DFT results

With optB86b-vdW, we obtain for orthorhombic Li<sub>2</sub>MgI<sub>4</sub> (lithium magnesium iodide) (Imma) (remark: doubtful: it includes the strain energy of another functional's geometry) an energy relative to the Cmmm order of 51.04 meV/atom. Calculations on trigonal Ta<sub>2</sub>MnS<sub>2</sub>Se<sub>4</sub> (P3m1) with rev-vdW-DF2 yield a density of states within about 0.2 eV of the Fermi level of 0.826 states/eV per atom, a spin polarisation near the Fermi level of -18.30 % and a largest spin moment on one atom of 2.578 μB. With HSE06, we obtain for monoclinic Hf<sub>3</sub>ZrS<sub>6</sub>Se<sub>2</sub> (C2/m) a calculated band gap of 1.35 eV. With r²SCAN+D3(BJ), we obtain for triclinic H<sub>3</sub>Te<sub>2</sub> (P1) an electron effective mass of 0.45 electron masses. With HSE06+D3, we obtain for monoclinic C<sub>6</sub>H<sub>18</sub>Cl<sub>4</sub>P<sub>2</sub>Si (P2<sub>1</sub>/c) a lattice constant a of 6.547 Å, a lattice constant b of 8.179 Å, a lattice constant c of 13.12 Å, a density of 1.557 g/cm³, a mean distance to the nearest neighbour of 1.317 Å and a β of the conventional cell of 102.0 °. Calculations on monoclinic AgHgInTe<sub>3</sub> (silver mercury indium telluride) (Cm) (57% unlike-species pairs, Cm ordering) with PET-OMat-S (machine-learned potential) yield a volume of 35.9 Å³ per atom. Calculations on cubic NbInF<sub>3</sub> (niobium indium fluoride) (Pm-3m) with HSE06 (remark: doubtful: the cell is unstable against strain in DFT) yield an elastic constant C11 of -23.37 GPa, an elastic constant C12 of 129.2 GPa and an elastic constant C44 of -124.2 GPa. Calculations on tetragonal Sc<sub>4</sub>ZrN<sub>5</sub> (scandium zirconium nitride) (I4/m) with HSE06 yield a formation energy of -2.08 eV per atom. Calculations on tetragonal NbAg<sub>3</sub> intermetallic (P4/nmm) (uniaxial [001] strain of -1.5%, laterally clamped) with r²SCAN-L yield a density of states within about 0.2 eV of the Fermi level of 0.449 states/eV per atom. Calculations on GdSn3 (P4/mmm) (-0.5% uniaxial strain along [110]) with MS0 yield a density of states within about 0.4 eV of the Fermi level of 0.502 states/eV per atom and a largest spin moment on one atom of 6.920 μB. With MGGAC, we obtain for monoclinic MnAu<sub>6</sub>Ag<sub>2</sub> intermetallic (C2/m) ((100) plane strained biaxially by -2.4%) a density of states within about 0.2 eV of the Fermi level of 0.266 states/eV per atom and a largest spin moment on one atom of 4.277 μB. With mBJ, we obtain for monoclinic MgSnP<sub>2</sub>O<sub>8</sub> (C2/m) a calculated smallest direct gap of 4.915 eV. Calculations on RuPdP (F-43m) with PET-OMat-S (machine-learned potential) yield a bulk modulus of 205 GPa. Calculations on monoclinic Al<sub>2</sub>Ga<sub>2</sub>SSe<sub>5</sub> (Cm) with PET-MAD-S 1.6+D3(BJ) (machine-learned potential) yield a formation energy of -0.80 eV per atom. With SOGGA11, we obtain for Au8Zn2Al (C2/m) a formation energy of -0.20 eV per atom. With rev-vdW-DF2, we obtain for trigonal GeSb<sub>4</sub>S<sub>7</sub> (P-3m1) ((0001) plane strained biaxially by -0.75%) a hole mass (harmonic mean over directions) of 0.344 m_e, an energy relative to the unstrained cell of 0.982 meV/atom and a mean in-plane stress, positive in tension of -0.838 GPa. Calculations on monoclinic Ca<sub>2</sub>Pb<sub>3</sub>O<sub>8</sub> (calcium lead oxide) (C2/m) with TM (remark: doubtful) yield a hole mass (harmonic mean over directions) of 4.021 m_e. Calculations on tetragonal CaLiBi intermetallic (P4/nmm) with PBEsol yield a hole mass (harmonic mean over directions) of 0.162 m_e, a shear modulus (Hill average) of 24.91 GPa, a Young's modulus (Hill average) of 60.25 GPa, an elastic constant C11 of 77.72 GPa and an elastic constant C12 of 12.66 GPa. Measurements on unstrained TiO2 (anatase, I41/amd) find an electronic permittivity of 6.25 (at 600 nm), a refractive index of 2.5 and a size of the birefringence of 0.073 (at 589 nm). Calculations on anatase (titanium dioxide) ((001) plane strained biaxially by -1%) with PBEsol yield a lowest optical phonon at the zone centre (negative if imaginary) of 155.5 cm⁻¹, a mean electronic relative permittivity of 6.672, a long-wavelength refractive index (mean over directions) of 2.583 and a birefringence (extraordinary less ordinary index) of -0.121. Calculations on Pu2Ni (P-62m) with PET-OMat-S (machine-learned potential) (remark: not the ground state) yield a bulk modulus of 56 GPa. Calculations on tetragonal AgAuCdSiS<sub>4</sub> (I-4) with r2SCAN yield a volume of 22.0 Å³ per atom. With HSE12s, we obtain for MoNi7 (P-6m2) a lowest optical phonon at the zone centre (negative if imaginary) of 87.67 cm⁻¹. Calculations on BaSn2O3 (C2/c) (at 1 GPa) with HSE06 yield a calculated band gap of 1.70 eV. Calculations on Sn2NbSe3Te3 (P3m1) with rev-vdW-DF2 yield a formation energy of -0.30 eV per atom. Calculations on tetragonal Li<sub>3</sub>RhO<sub>4</sub> (lithium rhodium oxide) (I4/mmm) with HSE06 yield a magnetic moment of 0.27 μB per atom. Calculations on orthorhombic Mg<sub>3</sub>MnO<sub>4</sub> (magnesium manganese oxide) (Pmmm) ((010) plane strained biaxially by -0.8%) with r2SCAN yield a largest spin moment on one atom of 4.297 μB, an orbital moment of the most magnetic element of 0.002 μB, an energy relative to the unstrained cell of 1.223 meV/atom and a mean in-plane stress, positive in tension of -2.575 GPa. With r²SCAN+SOC, we obtain for rhombohedral Hg<sub>3</sub>S<sub>2</sub>Se (R3m) a formation energy of -0.26 eV per atom. Calculations on trigonal Ga<sub>3</sub>Se<sub>2</sub>S (P3m1) ((0001) plane strained biaxially by +0.75%) with HSE06+D3 (remark: doubtful: the cell may not be fully relaxed) yield a volume of 24.0 Å³ per atom. Calculations on BaSnTi2O6 (Cm) with MACE-MPA-0 (machine-learned potential) yield a formation energy of -2.83 eV per atom. Calculations on monoclinic Mg<sub>2</sub>CrN<sub>3</sub> (magnesium chromium nitride) (C2/c) (fixed Mg<sub>2</sub>WN<sub>3</sub> cell) with PBEsol yield a magnetic moment of 0.17 μB per atom. Calculations on trigonal BaZn<sub>2</sub>As<sub>2</sub> (barium zinc arsenide) (P-3m1) with PBEsol yield a density of 5.933 g/cm³, a mean distance to the nearest neighbour of 2.684 Å, a lattice constant a of 4.246 Å, a lattice constant c of 7.490 Å and a mean distance from the As site to its 4 nearest neighbours of 2.555 Å. With SevenNet-0 (machine-learned potential), we obtain for rhombohedral CrRuCo<sub>4</sub>Al<sub>2</sub> intermetallic (R-3m) a lowest optical phonon at the zone centre (negative if imaginary) of 101.6 cm⁻¹.